DFT results

Compound  Space group  Theory  Result
tetragonal AlZnPdNi  #99  r2SCAN  n(Al 3p) per atom summed over filled states 2.5; occupied Al 3p band center relative to the Fermi level -4.38 eV
triclinic HgCs  #2  r2SCAN  formation energy from the elements -0.25 eV/atom
LaAu2Si  Cmcm  r2SCAN  interband imaginary permittivity ε″ at 0.5 eV 38; interband imaginary permittivity ε″ at 0.75 eV 31; interband imaginary permittivity ε″ at 1 eV 27; interband imaginary permittivity ε″ at 1.25 eV 18; interband imaginary permittivity ε″ at 1.5 eV 21; interband imaginary permittivity ε″ at 2 eV 20
C6H16Br4N2Pb  P21/c  r²SCAN+rVV10  in-plane me* 0.34 m0; electron DOS effective mass 1.1 m0; effective conduction band density of states (300 K) 2.7e+19 cm⁻³; energy difference between the first and second conduction bands 0.31 eV; valence-band hole effective mass 0.64 m0; in-plane mh* 0.43 m0
Ba6IrGa  Pm  r2SCAN  net magnetization 0.00 μB/atom
monoclinic AgCu3  #12  r2SCAN  n(Cu 3d) per atom summed over filled states 9.8; occupied Cu 3d band center relative to the Fermi level -2.79 eV; n(Ag 4d) per atom summed over filled states 9.8; occupied Ag 4d band center relative to the Fermi level -5.40 eV
hexagonal Ga6Zn6Mg  #191  r2SCAN  interband imaginary permittivity ε″ at 0.5 eV 206; interband imaginary permittivity ε″ at 0.75 eV 160; interband imaginary permittivity ε″ at 1 eV 105; interband imaginary permittivity ε″ at 1.25 eV 81; interband imaginary permittivity ε″ at 1.5 eV 57; interband imaginary permittivity ε″ at 2 eV 27
cubic GdAgRb2F6  #225  r2SCAN  average volume per atom 19.4 Å3/atom
orthorhombic GaIrRhY2  #44  r2SCAN  ρλ figure of merit along the worst transport axis 34.1 ×10⁻¹⁶ Ω m²
orthorhombic Ir6Ta5Mg  #71  r2SCAN  elastic stiffness C11 382 GPa; elastic stiffness C12 213 GPa; elastic stiffness C13 204 GPa; elastic stiffness C22 428 GPa; elastic stiffness C23 201 GPa; elastic stiffness C33 409 GPa
cubic RaCl2  #225  HSE06  computed smallest direct band-gap energy Eg,dir 6.58 eV; computed Eg^SOC 6.46 eV; computed Eg^dir (with SOC) 6.48 eV
orthorhombic Nb3Ta2  #69  r2SCAN  ωp 7.81 eV; rms electron group velocity at EF 5.62 ×10⁵ m/s; ρ0λ product 4.87 ×10⁻¹⁶ Ω m²; plasma frequency along the direction where it is lowest 7.19 eV; plasma frequency along the direction where it is highest 8.72 eV; product of bulk resistivity and mean free path (ρ0λ) along the optimal axis 3.82 ×10⁻¹⁶ Ω m²